Simulation summary

According to r²SCAN, Ta_{Ge} in spinel nickel germanate (1-in-4 replacement) has a total spin moment per cell of 15.04 μB and a maximum atom-resolved spin moment of 1.629 μB. At the r²SCAN level, V3CaO8 (C2/m) shows a D(E) averaged from about 0.4 eV below to about 0.4 eV above EF of 0.133 states/eV per atom, a spin polarization P close to the Fermi level of 98.02 % and a maximum atom-resolved spin moment of 0.794 μB. At the AK13 level, ZnCu2SiSe3Te (Cm) shows a calculated largest spacing between adjacent energy levels near the Fermi level of 1.095 eV and a calculated energy separation between the highest filled and lowest empty states of 1.095 eV. At the DSH level, V_{Au} (q = 0) in Au2KCs3P2 (Pm) (32-atom supercell) (remark: doubtful) shows a calculated largest spacing between adjacent energy levels near the Fermi level of 0.915 eV and a calculated energy separation between the highest filled and lowest empty states of 0.915 eV. According to r²SCAN, As_{Si} (site 2 of 2) in Pt4ThLaSi4 (C2/m) (1-in-12 replacement) has an a-axis length of 6.232 angstrom, a b of 9.774 angstrom, a unit-cell edge length c of 6.120 angstrom, a mean dopant–neighbour distance over the 5 closest atoms of 2.871 angstrom and an atomic volume change ΔΩ/Ω0 of 2.758 %. At the r²SCAN level, Ni2CoFe(11-20) (P-3m1) (4.9 Å thin film) shows an average nearest-neighbour interatomic distance of 2.379 angstrom, a film thickness t from the outermost nuclear positions of 3.808 angstrom and a minimum interatomic distance of 2.360 angstrom. At the PET-OMat-S (machine-learned potential) level, Li3Pt3Ca2Sr4 (P1) shows an isotropic aggregate VS of 1.616 km/s and a θD from elastic constants of 169.7 K. At the LDA level, Ti substituting for Cr in AlB2-type CrB2 (P6/mmm) (1 in 8) (remark: doubtful) shows a substitution energy E_sub of -2.3 eV. At the HSE06 level, Fe_{Os} in Os2GdSi2 (I4/mmm) (1-in-10 replacement) shows a D(E) averaged from about 0.4 eV below to about 0.4 eV above EF of 0.349 states/eV per atom, a spin polarization P close to the Fermi level of -4.45 %, a total spin moment per cell of 37.8 μB and a maximum atom-resolved spin moment of 7.115 μB. According to rVV10, Ta_{Sn} (q = 0) (site 2 of 2) in Sn3Ta2Se10 (P-3m1) (pure-element reservoirs, 45-atom supercell) has an E_form of -1.3 eV. At the r2SCAN+D3(BJ) level, Ni10As2Te3Se (Amm2) shows a formation energy of -0.2 eV atom⁻¹. According to r²SCAN, V_{C} (q = 0) (site 1 of 2) in CoTa6C3S6 (C2/m) (32-atom supercell) has an average nearest-neighbor outward relaxation at the defect site of 0.064 angstrom and a maximum displacement of a host atom from its unrelaxed position of 0.089 angstrom.